First-principles data

| compound | system | functional | heat of solution of rhenium on the titanium sublattice [eV] | enthalpy of solution of Re substituting for Ti at the solubility limit [eV] | change in supercell volume on replacing one titanium atom with rhenium [Å³] |
|---|---|---|---|---|---|
| Ti₃GaC₂ MAX phase | dilute solid solution of rhenium | r2SCAN | -0.31 | -0.10 | -3.4 |